DFT results

formula & space group & functional & result \\
\hline
Ca$_{2}$Cu$_{4}$GaSn$_{3}$ & No. 115 & r2SCAN meta-GGA & Sn 5s PDOS per atom integrated over occupied states 1.6; centre of gravity of the occupied Sn 5s states with respect to the Fermi energy -7.60 eV; Sn 5p PDOS per atom integrated over occupied states 3.5; centre of gravity of the occupied Sn 5p states with respect to the Fermi energy -2.73 eV \\
CaLa$_{2}$GaN & No. 123 & r²SCAN+rVV10 & Ga 4p PDOS per atom integrated over occupied states 2.6; centre of gravity of the occupied Ga 4p states with respect to the Fermi energy -0.83 eV; N 2p PDOS per atom integrated over occupied states 4.2; centre of gravity of the occupied N 2p states with respect to the Fermi energy -2.85 eV \\
TiRh$_{3}$Al$_{2}$ & No. 123 & r2SCAN meta-GGA & Ti 3d PDOS per atom integrated over occupied states 2.7; centre of gravity of the occupied Ti 3d states with respect to the Fermi energy -3.37 eV; Rh 4d PDOS per atom integrated over occupied states 8.4; centre of gravity of the occupied Rh 4d states with respect to the Fermi energy -3.63 eV; Al 3p PDOS per atom integrated over occupied states 2.1; centre of gravity of the occupied Al 3p states with respect to the Fermi energy -4.63 eV \\
gamma-ZrNiH$_{3}$ & - & r2SCAN meta-GGA & Zr 4d PDOS per atom integrated over occupied states 3.2; centre of gravity of the occupied Zr 4d states with respect to the Fermi energy -3.61 eV; Ni 3d PDOS per atom integrated over occupied states 8.9; centre of gravity of the occupied Ni 3d states with respect to the Fermi energy -2.21 eV; H 1s PDOS per atom integrated over occupied states 1.2; centre of gravity of the occupied H 1s states with respect to the Fermi energy -6.74 eV \\
Cu$_{8}$Al$_{2}$Si & No. 12 & r2SCAN meta-GGA & Cu 3d PDOS per atom integrated over occupied states 9.7; centre of gravity of the occupied Cu 3d states with respect to the Fermi energy -3.67 eV; Al 3p PDOS per atom integrated over occupied states 2.7; centre of gravity of the occupied Al 3p states with respect to the Fermi energy -4.33 eV; Si 3p PDOS per atom integrated over occupied states 3.4; centre of gravity of the occupied Si 3p states with respect to the Fermi energy -4.45 eV \\
Hf$_{2}$Zr$_{2}$Co$_{2}$In$_{5}$ & No. 10 & r2SCAN meta-GGA & Hf 5d PDOS per atom integrated over occupied states 3.1; centre of gravity of the occupied Hf 5d states with respect to the Fermi energy -2.39 eV; Zr 4d PDOS per atom integrated over occupied states 3.2; centre of gravity of the occupied Zr 4d states with respect to the Fermi energy -2.03 eV; Co 3d PDOS per atom integrated over occupied states 7.8; centre of gravity of the occupied Co 3d states with respect to the Fermi energy -2.23 eV \\
Pu$_{2}$Ti$_{2}$O$_{5}$Se$_{2}$ & No. 139 & r2SCAN meta-GGA & Pu 6d PDOS per atom integrated over occupied states 1.5; centre of gravity of the occupied Pu 6d states with respect to the Fermi energy -4.14 eV; Pu 5f PDOS per atom integrated over occupied states 5.2; centre of gravity of the occupied Pu 5f states with respect to the Fermi energy -1.10 eV; Ti 3d PDOS per atom integrated over occupied states 2.0; centre of gravity of the occupied Ti 3d states with respect to the Fermi energy -5.65 eV \\
AgAu$_{4}$Zn$_{2}$ & No. 139 & r2SCAN meta-GGA & Ag 4d PDOS per atom integrated over occupied states 9.8; centre of gravity of the occupied Ag 4d states with respect to the Fermi energy -5.24 eV; Au 5d PDOS per atom integrated over occupied states 9.8; centre of gravity of the occupied Au 5d states with respect to the Fermi energy -4.72 eV; Zn 3d PDOS per atom integrated over occupied states 10; centre of gravity of the occupied Zn 3d states with respect to the Fermi energy -7.73 eV \\
MgInGa$_{3}$ & No. 14 & r2SCAN meta-GGA & Ga 4p PDOS per atom integrated over occupied states 2.3; centre of gravity of the occupied Ga 4p states with respect to the Fermi energy -3.49 eV \\
Y$_{6}$Al$_{2}$Sn & No. 71 & r2SCAN meta-GGA & Sn 5p PDOS per atom integrated over occupied states 3.1; centre of gravity of the occupied Sn 5p states with respect to the Fermi energy -2.26 eV \\
CaLaNi$_{4}$Ge$_{2}$ & No. 187 & r2SCAN meta-GGA & La 5d PDOS per atom integrated over occupied states 2.1; centre of gravity of the occupied La 5d states with respect to the Fermi energy -2.49 eV; La 4f PDOS per atom integrated over occupied states 0.2; centre of gravity of the occupied La 4f states with respect to the Fermi energy -1.78 eV; Ni 3d PDOS per atom integrated over occupied states 8.9; centre of gravity of the occupied Ni 3d states with respect to the Fermi energy -1.96 eV \\
Sr$_{2}$B$_{2}$S$_{5}$ & No. 1 & r²SCAN+rVV10 & B 2p PDOS per atom integrated over occupied states 2.3; S 3p PDOS per atom integrated over occupied states 4.8; occupied S 3p band center relative to the valence band maximum -2.02 eV \\
ZnCrP$_{2}$O$_{7}$ & No. 14 & r²SCAN+U & Zn 3d PDOS per atom integrated over occupied states 9.9; occupied Zn 3d band center relative to the valence band maximum -6.56 eV; Cr 3d PDOS per atom integrated over occupied states 4.4; occupied Cr 3d band center relative to the valence band maximum -1.60 eV; P 3p PDOS per atom integrated over occupied states 1.0; occupied P 3p band center relative to the valence band maximum -7.81 eV \\
Y2Ni4Ge3P & P4mm & r2SCAN meta-GGA & Y 4d PDOS per atom integrated over occupied states 2.2; centre of gravity of the occupied Y 4d states with respect to the Fermi energy -2.94 eV; Ni 3d PDOS per atom integrated over occupied states 8.9; centre of gravity of the occupied Ni 3d states with respect to the Fermi energy -2.16 eV; Ge 4s PDOS per atom integrated over occupied states 1.4; centre of gravity of the occupied Ge 4s states with respect to the Fermi energy -9.45 eV \\
C13H14N4OS & P21 & r²SCAN+rVV10 & N 2p PDOS per atom integrated over occupied states 3.3; occupied N 2p band center relative to the valence band maximum -4.13 eV; S 3p PDOS per atom integrated over occupied states 3.7; occupied S 3p band center relative to the valence band maximum -3.49 eV \\
CoAuSn4 & P4/mmm & r2SCAN meta-GGA & Co 3d PDOS per atom integrated over occupied states 8.0; centre of gravity of the occupied Co 3d states with respect to the Fermi energy -1.66 eV; Au 5d PDOS per atom integrated over occupied states 9.6; centre of gravity of the occupied Au 5d states with respect to the Fermi energy -5.65 eV; Sn 5s PDOS per atom integrated over occupied states 1.5; centre of gravity of the occupied Sn 5s states with respect to the Fermi energy -7.53 eV \\
NaAuF$_{4}$ & No. 140 & r2SCAN meta-GGA & Au 5d PDOS per atom integrated over occupied states 8.6; occupied Au 5d band center relative to the valence band maximum -2.81 eV; F 2p PDOS per atom integrated over occupied states 5.6; occupied F 2p band center relative to the valence band maximum -2.97 eV \\
LaHfNi$_{10}$ & No. 47 & r2SCAN meta-GGA & La 5d PDOS per atom integrated over occupied states 2.6; centre of gravity of the occupied La 5d states with respect to the Fermi energy -2.86 eV; La 4f PDOS per atom integrated over occupied states 0.3; centre of gravity of the occupied La 4f states with respect to the Fermi energy -1.85 eV; Hf 5d PDOS per atom integrated over occupied states 3.0; centre of gravity of the occupied Hf 5d states with respect to the Fermi energy -3.01 eV \\
Mn$_{5}$Sn & No. 65 & r2SCAN meta-GGA & Mn 3d PDOS per atom integrated over occupied states 5.6; centre of gravity of the occupied Mn 3d states with respect to the Fermi energy -3.46 eV; Sn 5s PDOS per atom integrated over occupied states 1.6; centre of gravity of the occupied Sn 5s states with respect to the Fermi energy -8.23 eV; Sn 5p PDOS per atom integrated over occupied states 3.7; centre of gravity of the occupied Sn 5p states with respect to the Fermi energy -3.55 eV \\
Fe13Si2 & P-1 & r2SCAN meta-GGA & Fe 3d PDOS per atom integrated over occupied states 6.8; centre of gravity of the occupied Fe 3d states with respect to the Fermi energy -2.51 eV; Si 3p PDOS per atom integrated over occupied states 3.3; centre of gravity of the occupied Si 3p states with respect to the Fermi energy -4.61 eV \\
ZrMnSb$_{2}$ & No. 164 & r2SCAN meta-GGA & Zr 4d PDOS per atom integrated over occupied states 3.1; centre of gravity of the occupied Zr 4d states with respect to the Fermi energy -2.26 eV; Mn 3d PDOS per atom integrated over occupied states 5.5; centre of gravity of the occupied Mn 3d states with respect to the Fermi energy -3.43 eV; Sb 5s PDOS per atom integrated over occupied states 1.6; centre of gravity of the occupied Sb 5s states with respect to the Fermi energy -9.70 eV \\
KSrCoBr$_{5}$ & No. 15 & r²SCAN+U+rVV10 & K 3p PDOS per atom integrated over occupied states 6.0; occupied K 3p band center relative to the valence band maximum -11.94 eV; Co 3d PDOS per atom integrated over occupied states 7.3; occupied Co 3d band center relative to the valence band maximum -3.05 eV; Br 4p PDOS per atom integrated over occupied states 5.7; occupied Br 4p band center relative to the valence band maximum -1.17 eV \\
Ca$_{2}$Rh$_{4}$Sn$_{3}$Ge & No. 115 & r2SCAN meta-GGA & Ge 4s PDOS per atom integrated over occupied states 1.5; centre of gravity of the occupied Ge 4s states with respect to the Fermi energy -8.91 eV; Ge 4p PDOS per atom integrated over occupied states 2.9; centre of gravity of the occupied Ge 4p states with respect to the Fermi energy -3.34 eV \\
Y$_{8}$C$_{3}$NS$_{4}$ & No. 166 & r2SCAN meta-GGA & Y 4d PDOS per atom integrated over occupied states 1.7; centre of gravity of the occupied Y 4d states with respect to the Fermi energy -3.17 eV; C 2p PDOS per atom integrated over occupied states 3.4; centre of gravity of the occupied C 2p states with respect to the Fermi energy -1.89 eV; N 2p PDOS per atom integrated over occupied states 4.2; centre of gravity of the occupied N 2p states with respect to the Fermi energy -3.29 eV \\